SnCu (R-3m) was studied in HSE06 hybrid DFT (remark: doubtful), where its mean Fermi velocity equals 14.36 10⁵ m/s.
Within r2SCAN+rVV10, TaZnSi2 (P4/mmm) (remark: doubtful) is found to have a mean Fermi velocity of 5.549 10⁵ m/s.
BaSbSi (P-6m2, #187) (on the lattice of BaGeSi) was studied in vdW-DF3-opt2 (remark: doubtful), where its mean Fermi velocity equals 7.020 10⁵ m/s.
L12 Ni3Ge (Pm-3m) (-4.5% biaxial strain in the (111) plane) was studied in MS-PBEl, where its mean Fermi velocity equals 1.786 10⁵ m/s, its energy relative to the unstrained cell equals 68.12 meV/atom and its mean in-plane stress, positive in tension equals -25.02 GPa.
Within SCAN+rVV10, ZnScMg2 (P4mm, #99) (remark: doubtful) is found to have a mean Fermi velocity of 4.154 10⁵ m/s.
Within DFT (PBEsol), ErAgTe2 (R-3m, #166) is found to have a mean Fermi velocity of 0.856 10⁵ m/s, a spin polarisation near the Fermi level of -81.62 % and a largest spin moment on one atom of 2.571 μB.
Rh2WMg (P4/mmm, #123) (+3% biaxial strain in the (100) plane) was studied in r2SCAN+SOC (remark: doubtful), where its mean Fermi velocity equals 5.023 10⁵ m/s and its energy relative to the unstrained cell equals 25.02 meV/atom.
Within SOGGA, MoZr (P4/nmm, #129) (remark: doubtful) is found to have a mean Fermi velocity of 3.834 10⁵ m/s.
SnNi (P63/mmc, #194) (on the lattice of IrSn) was studied in DFT (PBEsol) (remark: doubtful), where its mean Fermi velocity equals 5.503 10⁵ m/s.
Within r2SCAN meta-GGA, ordered Mg0.5Zn0.5Au (P4/mmm, #123) (remark: doubtful) is found to have a mean Fermi velocity of 13.58 10⁵ m/s.
Within r2SCAN meta-GGA, SnPtPd2 (P4/mmm, #123) (-1.5% biaxial strain in the (001) plane) is found to have a mean Fermi velocity of 2.465 10⁵ m/s, an energy relative to the unstrained cell of 6.116 meV/atom and a mean in-plane stress, positive in tension of -4.141 GPa.
Within DFT (PBEsol), SrPd (R-3m) (remark: doubtful) is found to have a mean Fermi velocity of 2.545 10⁵ m/s.
Within mBEEF, Zn2InMo (P4/mmm, #123) (remark: doubtful) is found to have a mean Fermi velocity of 6.075 10⁵ m/s.
Within r2SCAN+SOC, RuLa (Pm-3m, #221) (remark: doubtful) is found to have a mean Fermi velocity of 6.653 10⁵ m/s.
Within optB88-vdW, ZnMoTa2 (P4/mmm, #123) (remark: doubtful) is found to have a mean Fermi velocity of 3.955 10⁵ m/s.
Within DFT (PBEsol), BiGa2Sr (P4/mmm, #123) (remark: doubtful) is found to have a mean Fermi velocity of 5.886 10⁵ m/s.